With r2SCAN+U, scaled to measurement, we obtain for ScIn(AsO4)2 (P21/c, no. 14) (ion: Mn4+) a Mn⁴⁺ ²E line position calculated with r²SCAN+U of 1.80 eV.
Calculations on a 4-fold vacancy next to a single Mg atom in polar HfO2 (Δμ(O) = −3 eV) with VASP (HSE06 single points, Freysoldt) yield a thermodynamic trap depth for the first electron of 1.92 eV and a first-electron optical trap depth of 3.22 eV.
Calculations on LaThNi4 (P4/nmm, no. 129) with r2SCAN yield a net spin moment of 0.00 μB/atom.
With r2SCAN, we obtain for Ti2WC3 (C2/m) a formation enthalpy of -0.70 eV atom⁻¹.
Calculations on Lu2Pd (I4/mmm, no. 139) (compare: structure) with PBEsol yield a volume V from the PBE functional revised for solids (PBEsol) of 22.80 Å3/atom and a PBEsol formation enthalpy ΔHf at 0 K of -0.553 eV atom⁻¹.
Calculations on H at an interstitial site in orthorhombic calcium metagermanate perovskite with r2SCAN yield an E_bind (single H interstitial) of -2.09 eV, a volume occupied by a single inserted H atom of 13.4 Å³ and a change in total magnetization of the cell upon insertion of one H atom of 0.00 Bohr magnetons.
Calculations on Ti(HPO3)2 (P-3) with r2SCAN+rVV10 yield a net spin moment of 0.00 μB/atom.
With PBE, we obtain for BaRh (Cmcm, no. 63) a crystallographic density Dx of 6.42 g/cm^3, a cohesive energy of the solid of 3.98 eV atom⁻¹ and a Fermi-level density of states of 0.74 per eV per atom.
Calculations on orthorhombic barium indate with r2SCAN yield an Eb (hydrogenic donor) of 24.13 meV, a donor Bohr radius of 20.8 Å and a static relative permittivity εr screening a point charge of 14.2.
Calculations on Pt3B (P-31m) with r2SCAN yield an average volume per atom of 13.6 Å3/atom.
With r2SCAN, we obtain for melilite-type Ca2ZnSi2O7 an incompressibility of 100 GPa.
With r2SCAN+rVV10, we obtain for ZrOI2 (R3m, no. 160) an interlayer sliding barrier of 0.99 meV/Å^2 and an energy barrier for interlayer sliding at the more resistant gap if two exist of 0.99 meV/Å^2.